{"formula": "beta-TeO3(01-12) surface", "case": "a half layer of O termination above O and Te", "xc": "r²SCAN", "occupied surface-state energy relative to the VBM [eV]": 1.29, "direction-averaged surface stress (tensile positive) [N/m]": -0.1}
{"formula": "Ba3Mn2PtO9(10-11) surface", "sg": "R-3m", "case": "a half layer of BaO termination above Ba", "xc": "r2SCAN+U", "occupied surface-state energy relative to the VBM [eV]": 0.18, "depth of empty surface states below the conduction band minimum [eV]": 0.65, "direction-averaged surface stress (tensile positive) [N/m]": 0.7}
{"formula": "LaInWO6(10-10) surface", "sg": "P-31c", "case": "In (out of InW) termination above 2 O, 2 O, W (out of InW) and 2 O", "xc": "r²SCAN", "occupied surface-state energy relative to the VBM [eV]": 0.18, "depth of empty surface states below the conduction band minimum [eV]": 0.55, "direction-averaged surface stress (tensile positive) [N/m]": 0.0}
{"formula": "RbNaTiO3(101) surface", "sg": "C2/c", "case": "O termination above RbNaTiO", "xc": "r²SCAN", "occupied surface-state energy relative to the VBM [eV]": 0.43, "direction-averaged surface stress (tensile positive) [N/m]": 0.9}
{"formula": "Ba2Ga2SiO7", "sg": "P21", "case": "(001) surface, ending in BaO over GaO", "xc": "r²SCAN", "occupied surface-state energy relative to the VBM [eV]": 0.50, "depth of empty surface states below the conduction band minimum [eV]": 0.16, "direction-averaged surface stress (tensile positive) [N/m]": 0.1}
{"formula": "KVO2(SO4)·3H2O", "sg": "P21", "case": "(100) surface, ending in O over H, 2 O and S", "xc": "r²SCAN", "occupied surface-state energy relative to the VBM [eV]": 0.60, "direction-averaged surface stress (tensile positive) [N/m]": 0.4}
{"formula": "GeF2", "sg": "Pnma", "case": "(110) surface, ending in Ge over F", "xc": "r2SCAN+rVV10", "occupied surface-state energy relative to the VBM [eV]": 0.10, "direction-averaged surface stress (tensile positive) [N/m]": -0.1}
{"formula": "C10H4O4Pb(101) surface", "sg": "P-1", "case": "PbO termination above PbH8C19O5", "xc": "r2SCAN+rVV10", "occupied surface-state energy relative to the VBM [eV]": 0.17, "direction-averaged surface stress (tensile positive) [N/m]": 0.0}